Simulation summary

hexagonal TaMoS₂Se₂ (#187), under -3% of biaxial strain in the (0001) plane (on the ordered crystal's own axes) by PBE+D3(BJ) (remark: doubtful) -> electronic DOS in a window of about ±0.4 eV centered on the Fermi energy 0.437 states/eV per atom
monoclinic Ni₃Cu₃Sn₂ (#6), Cd_Sn defect (site 2 of 2), 25% Cd by WC -> electronic DOS in a window of about ±0.4 eV centered on the Fermi energy 0.561 states/eV per atom